Computed values

crystal	space group	system	functional	remark	result
orthorhombic Au2In	No. 36	-	r²SCAN	-	density of states N(E) averaged over approximately EF ± 0.2 eV 0.280 states/eV per atom
Ca2Mg6Y	P6/mmm	-	optPBE-vdW	doubtful	density of states N(E) averaged over approximately EF ± 0.2 eV 0.861 states/eV per atom
MgNi6In5	C2/m	(100) surface, 19.6 Å film	r²SCAN	-	density of states N(E) averaged over approximately EF ± 0.2 eV 0.528 states/eV per atom
tetragonal IrZr2	No. 140	(101) slab, 4.3 Å slab	GGA-PBEsol	-	density of states N(E) averaged over approximately EF ± 0.2 eV 1.195 states/eV per atom
ZrInSb2	Amm2	-	AM05	-	density of states N(E) averaged over approximately EF ± 0.2 eV 0.323 states/eV per atom; avg. Fermi velocity vF 6.877 10⁵ m/s
tetragonal CuPt2	No. 139	(001) slab, 16.7 Å slab	HSE06	-	density of states N(E) averaged over approximately EF ± 0.2 eV 0.756 states/eV per atom
tetragonal Al2LaPd5	No. 139	(100) slab, 6.2 Å slab	GGA-PBEsol	doubtful	density of states N(E) averaged over approximately EF ± 0.2 eV 0.358 states/eV per atom
Mg3Zn2In	P4/mmm	(110) surface, 4.6 Å film	HSE06	doubtful	density of states N(E) averaged over approximately EF ± 0.2 eV 0.459 states/eV per atom
hexagonal AuInYb	No. 189	(10-10) slab, 20.2 Å slab	r²SCAN	doubtful	density of states N(E) averaged over approximately EF ± 0.2 eV 1.766 states/eV per atom
cubic CaIrP	No. 198	(001) slab, 12.3 Å slab	vdW-DF3-opt2	-	density of states N(E) averaged over approximately EF ± 0.2 eV 0.493 states/eV per atom
orthorhombic Ba6InMg2	No. 69	(001) slab, 9.1 Å slab	GGA-PBEsol	doubtful	density of states N(E) averaged over approximately EF ± 0.2 eV 1.213 states/eV per atom
rhombohedral Ca2Mg4Zn	No. 166	(0001) slab, 22.2 Å slab	HSE06	-	density of states N(E) averaged over approximately EF ± 0.2 eV 0.478 states/eV per atom
orthorhombic FeGeNb	No. 62	(010) slab, 9.5 Å slab	HSE12s	-	density of states N(E) averaged over approximately EF ± 0.2 eV 0.331 states/eV per atom; spin polarisation near the Fermi level -4.58 %; largest atomic spin magnetic moment 3.463 Bohr magnetons
monoclinic ordered Hf0.5Zr0.5SeTe	No. 6	sheet, thickness 1 layer	rVV10	-	density of states N(E) averaged over approximately EF ± 0.2 eV 0.234 states/eV per atom
BaAg5Ga2	Immm	(010) surface, 11.3 Å film	r²SCAN+D4	doubtful	density of states N(E) averaged over approximately EF ± 0.2 eV 0.516 states/eV per atom
CrB-type BV	-	(100) slab, 6.0 Å slab	GGA-PBEsol	-	density of states N(E) averaged over approximately EF ± 0.2 eV 0.850 states/eV per atom
BaSrMgPd	R3m	(11-20) surface, 6.9 Å film	HSE06	-	density of states N(E) averaged over approximately EF ± 0.2 eV 0.612 states/eV per atom
orthorhombic CN2Ti3	No. 63	(010) slab, 12.7 Å slab	N12	-	density of states N(E) averaged over approximately EF ± 0.2 eV 0.386 states/eV per atom
rhombohedral Co3Ni3Pd2	No. 160	-	OFR2	-	density of states N(E) averaged over approximately EF ± 0.2 eV 1.141 states/eV per atom; spin polarisation near the Fermi level -69.18 %; largest atomic spin magnetic moment 1.827 Bohr magnetons
IrRh4	-	(110) film, approximately 8 Å thick, {210} in cubic notation, with platinum replacing the outermost rhodium	PBEsol+SOC	-	density of states N(E) averaged over approximately EF ± 0.2 eV 1.390 states/eV per atom
Mg4Rh3Cu	I4/mmm	-	HISS	-	density of states N(E) averaged over approximately EF ± 0.2 eV 0.224 states/eV per atom
hexagonal MnSn	No. 191	-	GGA-PBEsol	-	density of states N(E) averaged over approximately EF ± 0.2 eV 0.532 states/eV per atom; spin polarisation near the Fermi level -41.09 %; largest atomic spin magnetic moment 2.278 Bohr magnetons
HfMo2Nb6	-	(001) film, roughly 9 angstroms thick, using the ordered phase's crystallographic axes	r²SCAN	-	density of states N(E) averaged over approximately EF ± 0.2 eV 0.934 states/eV per atom
Zr6GeBi2	P-62m	-	r²SCAN	-	density of states N(E) averaged over approximately EF ± 0.2 eV 0.428 states/eV per atom
tetragonal Co2Hf2Ir	No. 127	(100) slab, 9.9 Å slab	r²SCAN	doubtful	density of states N(E) averaged over approximately EF ± 0.2 eV 0.675 states/eV per atom
monoclinic GaIr2Ti8	No. 12	(100) slab, 11.3 Å slab	HSE06	-	density of states N(E) averaged over approximately EF ± 0.2 eV 0.610 states/eV per atom
ScHfCu	I4mm	(110) surface, 4.4 Å film	r²SCAN	-	density of states N(E) averaged over approximately EF ± 0.2 eV 0.833 states/eV per atom
tetragonal AlTa	No. 141	(110) slab, 11.1 Å slab	r²SCAN	-	density of states N(E) averaged over approximately EF ± 0.2 eV 0.645 states/eV per atom
rhombohedral CN3Ti3V	No. 160	-	r²SCAN+D3(BJ)	-	density of states N(E) averaged over approximately EF ± 0.2 eV 0.414 states/eV per atom
TiIn2	Cmmm	-	HSE06	-	density of states N(E) averaged over approximately EF ± 0.2 eV 0.365 states/eV per atom
rocksalt InSe	-	(001) slab, 8.7 Å slab	HSE06	-	density of states N(E) averaged over approximately EF ± 0.2 eV 0.347 states/eV per atom
FeHf2Mn3	-	(10-10) film, about 12 Å thick, orientation given in the ordered crystal's axes, with cobalt in place of the outermost manganese	GGA-PBEsol	-	density of states N(E) averaged over approximately EF ± 0.2 eV 1.296 states/eV per atom; spin polarisation near the Fermi level -0.94 %; largest atomic spin magnetic moment 1.552 Bohr magnetons